Calculated properties

1. the aqueous cleavage of the Si-N bond of Si(NHSiH3)3-NH2 (a cluster model of silicon nitride) by OH⁻ with N(CH3)4⁺, 3 further explicit waters, etchant at 1 mol/L, its parts already together, associative path: LC-ωPBE-D3(BJ)/SMD//B3LYP-D4 (remark: this method missed its lab check; ωB97M-V's Si-N barriers are far below those from measured etch rates) Gibbs energy barrier at 25 °C (largest rise from the reactants or any minimum reached first) 50.9 kJ/mol, log10 of the Eyring rate per bond in s⁻¹ (25 °C, 1 mol/L of preassociated etchant) 3.9
2. aqueous-phase reaction of the HF$_{2}$⁻ anion with the cyclic silicon nitride cluster Si(OH)$_{2}$NH(SiH$_{2}$NH)$_{3}$ that breaks the Si–N bond of Si(OH)$_{2}$-NH, explicit solvation by 3 further H2O, 1 mol dm⁻³ etchant, associative mechanism as an alternative to the lowest route found: r2SCAN-D4/SMD//B3LYP-D4 (remark: this method missed its lab check; ωB97M-V's Si-N barriers are far below those from measured etch rates) Gibbs energy barrier at 25 °C (largest rise from the reactants or any minimum reached first) 54.4 kJ/mol